## Sn4S5Te2Se, sheet
PBEsol results
remark: doubtful
work function: 5.1 eV

## GaInSeTe, neutral antisite Se on the Te sublattice (SeTe) in a sheet, simulation box of 36 atoms
PBE+D3(BJ) results
remark: doubtful
ionization potential: 5.0 eV

## CoHgPd₂O₄ in No. 12
LDA results
shortest distance between two atoms: 1.815 Å

## BTaO₄ in No. 141
HSEsol results
calculated band gap: 5.1 eV